Task: estimate the r2SCAN+rVV10 result for an iron dopant on an antimony site (Fe(Sb)) (site 2 of 3) in hexagonal Sb2Te (P-3m1) (substituted fraction x = 1/24).
Answer: a 4.270 Å, c 17.85 Å, ⟨d⟩ from the doped site to its 6 NNs 2.866 Å and relative variation of the volume per atom -1.576 %

Q: What does r²SCAN give for Ti3W3Al2 (R32)?
A: The a is 7.129 Å, the c is 8.593 Å, the ρ is 9.868 g/cm³, the mean NN distance is 2.568 Å and the shortest interatomic distance is 2.510 Å.

Task: estimate the r²SCAN result for a germanium dopant on a tin site (Ge(Sn)) in tetragonal AgCuZnSnSe4 (I-4) (substituted fraction x = 1/4).
Answer: a 5.810 Å, c 11.53 Å, ⟨d⟩ from the doped site to its 4 NNs 2.425 Å and relative variation of the volume per atom -1.373 %

Q: What does r²SCAN give for a rhodium dopant on a titanium site (Rh(Ti)) (3-fold site) in rhombohedral Ti8C5 (R-3m) (substituted fraction x = 1/16)?
A: The a is 6.100 Å, the c is 14.76 Å, the ⟨d⟩ from the doped site to its 3 NNs is 2.139 Å and the relative variation of the volume per atom is -1.257 %.

Task: estimate the r²SCAN result for a cesium dopant on a rubidium site (Cs(Rb)) in tetragonal Rb2VCl4Br2 (I4/mmm) (substituted fraction x = 1/8) (remark: doubtful: the cells may be in different spin or electronic states, so their differences needn't come from the stated change).
Answer: a 7.184 Å, c 10.30 Å, ⟨d⟩ from the doped site to its 12 NNs 3.652 Å and relative variation of the volume per atom 2.016 %

Task: estimate the r²SCAN result for Cd substituting for Mg in MgIrZn2 (I-4m2) (1 in 9).
Answer: a 3.770 Å, c 8.173 Å, ⟨d⟩ from the doped site to its 12 NNs 2.775 Å and relative variation of the volume per atom 0.623 %

Task: estimate the r²SCAN result for Ti substituting for Nb in NbPd3Zn2 (P4/mmm) (1 in 4).
Answer: a 2.862 Å, c 10.68 Å, ⟨d⟩ from the doped site to its 12 NNs 2.829 Å and relative variation of the volume per atom -0.476 %

Q: What does r²SCAN give for a germanium dopant on a cobalt site (Ge(Co)) in rhombohedral Cr2CoGaO6 (R3) (substituted fraction x = 1/4) (remark: doubtful: the cells may be in different spin or electronic states, so their differences needn't come from the stated change)?
A: The a is 4.986 Å, the c is 13.49 Å and the relative variation of the volume per atom is -0.484 %.

Q: What does r²SCAN give for a manganese dopant on a copper site (Mn(Cu)) in hexagonal delafossite ScCuO2 (substituted fraction x = 1/8)?
A: The a is 3.216 Å, the c is 11.40 Å, the ⟨d⟩ from the doped site to its 2 NNs is 1.865 Å and the relative variation of the volume per atom is 0.470 %.

Q: What does r²SCAN give for an indium dopant on a lead site (In(Pb)) in cubic Ra2PbTeO6 (Fm-3m) (substituted fraction x = 1/4)?
A: The a is 8.692 Å, the ⟨d⟩ from the doped site to its 6 NNs is 2.297 Å and the relative variation of the volume per atom is -2.097 %.

Q: What does r²SCAN give for rhombohedral MgY2CoO6 (R-3)?
A: The a is 5.394 Å, the c is 12.61 Å, the ρ is 5.599 g/cm³, the mean NN distance is 1.950 Å and the shortest interatomic distance is 1.860 Å.

Q: What does r²SCAN give for a copper dopant on an aluminum site (Cu(Al)) in B2 nickel monoaluminide (Pm-3m) (substituted fraction x = 1/16)?
A: The a is 2.858 Å, the ⟨d⟩ from the doped site to its 8 NNs is 2.501 Å and the relative variation of the volume per atom is -0.557 %.